Calculated properties

r2SCAN run on Ni2V2O7 (C2/c) (remark: not the ground state) finished: harmonic average of the effective mass of holes over crystal directions = 2.999 mₑ, maximum local spin moment = 1.636 μ_B
SevenNet-l3i5 (machine-learned potential) run on BaPd2Ga (Pmmn) finished: formation energy per atom = -0.7 eV/atom
PET-OMat-S (machine-learned potential) run on Al₄Fe₂IrRh (P4/mmm, no. 123) finished: cell volume per atom = 13 Å³ per atom
HISS+SOC run on orthorhombic perovskite BaTiO₃ finished: average electron effective mass = 0.80 mₑ [experiment: BaTiO3 (P4mm): electron mass 6.5 m_e]
r2SCAN+D4 run on corundum-type In₂O₃ (R-3c, no. 167), sheared by +2.25% between the [1-100] and [11-20] axes finished: calculated E_gap = 1.8 eV [experiment: unstrained In2O3 (corundum (α), R-3c): optical gap 3.7 eV]
HSE06 run on Ca₃MgO (Pm-3m, no. 221) finished: calculated E_gap = 0.0 eV
rSCAN run on Sc₂VAsO₈ (Amm2, no. 38), +2.25% biaxial strain parallel to (001) finished: calculated E_gap = 3.6 eV
LDA run on K₂Se₅ (C2/m, no. 12) (remark: doubtful: the gap is so narrow that the bands may be crossed or inverted) finished: calculated E_g^dir = 0.562 eV
EAM (force field) run on TaTiCo₂ (P4/mmm, no. 123), -4.5% [001] uniaxial strain finished: cell volume per atom = 14 Å³ per atom
OFR2 run on SrNi₃O₄ (Pm-3n, no. 223) finished: density of states within about 0.4 eV of the Fermi energy = 0.411 states/eV per atom
HSE06 run on Lu₂Pd₅B₄ (Fmmm, no. 69) finished: formation energy per atom = -0.4 eV/atom
LDA+SOC run on AuBe5-type UNi₅, +3% biaxial strain parallel to (001) finished: lowest q = 0 optical phonon frequency ν_opt (minus sign if imaginary) = 76.78 cm⁻¹
PBEsol+DMFT run on TaNbMn₂Ni₄ (P4/mmm, no. 123), uniaxially strained by +1% along [001], zero transverse strain finished: largest local d moment surviving at long times in the paramagnet = 2.171 μ_B, largest equal-time local magnetic moment of any d shell = 2.779 μ_B
LDA run on NbAu2Zn (Fm-3m) finished: density of states within about 0.2 eV of the Fermi energy = 0.627 states/eV per atom, mean Fermi speed = 4.194 10⁵ m/s
PBEsol run on GaVO₄ (P2/c, no. 13) finished: median energy of optical excitations = 4.114 eV
LDA+U run on Ba₂CoZnO₂S₂ (P3m1, no. 156), +3.6% biaxial strain parallel to (0001) finished: net spin moment = 0.4 μ_B/atom
DD-r2SCANH run on C4H4FN3O (P21/c), at 2 GPa finished: calculated E_gap = 5.7 eV
r2SCAN run on ε-Co (P4₁32, no. 213), -1.2% biaxial strain parallel to (001) finished: density of states within about 0.4 eV of the Fermi energy = 0.895 states/eV per atom, spin polarization around the Fermi energy = -71.50 %, maximum local spin moment = 1.859 μ_B [experiment: unstrained Co (phase not stated): ordered moment 1.71 μB (for Co, net of 3d and 4s parts, neutron diffraction)]
r2SCAN run on Ag2InBi3 (Amm2) finished: formation energy per atom = 0.1 eV/atom
r2SCAN run on Y₂SnTe₄ (P1, no. 1), P1 site ordering finished: harmonic average of the effective mass of holes over crystal directions = 0.834 mₑ, energy relative to the ordered C2/m structure = 0.217 meV atom⁻¹
r2SCAN run on Ba₂SrCl₆ (P-62m, no. 189), same cell size and shape as Ba₂SrBr₆ finished: average electron effective mass = 0.60 mₑ
r2SCAN run on Zr₆CrSb₂ (P-62m, no. 189), -1.5% [1-100] uniaxial strain finished: strain averaged over the two transverse directions = 0.632 %
r2SCAN run on Zr₄PdNi (I422, no. 97) finished: formation energy per atom = -0.4 eV/atom
PBEsol run on Fe₇Pt₂Ni₅ (P4/mmm, no. 123) finished: formation energy per atom = -0.1 eV/atom
MS0 run on Nb3Ag2 (P63/mmc) finished: cell volume per atom = 20 Å³ per atom
rev-vdW-DF2 run on InSeCl7 (P1), at 2 GPa finished: calculated E_g^dir = 2.600 eV
r2SCAN run on TiNiCu₂ (P2₁/m, no. 11) finished: cell volume per atom = 12 Å³ per atom
rVV10 run on C6H9N3S2 (P21) finished: shortest bond length from C to its first coordination sphere = 1.084 angstrom, longest center-to-vertex distance in the C coordination polyhedron = 1.693 angstrom
WC run on MnTiVO4 (Cm) finished: net spin moment = 0.4 μ_B/atom
r2SCAN+SOC run on CaAg₆Sb₂ (P4/mmm, no. 123) finished: formation energy per atom = -0.2 eV/atom
r2SCAN run on Mg₃ZnV₂O₈ (R-3m, no. 166), -2.4% [0001] uniaxial strain finished: net spin moment = 0.1 μ_B/atom
PBEsol run on LiLa2NbO6 (P21/c), +1% uniaxial strain along [001] (remark: doubtful: two programs disagree under PBEsol) finished: harmonic average of the effective mass of holes over crystal directions = 1.591 mₑ